When monoclinic PtMg<sub>11</sub>Sr in C2/m is calculated with r²SCAN, the density of states at the Fermi level is 0.54 per eV per atom.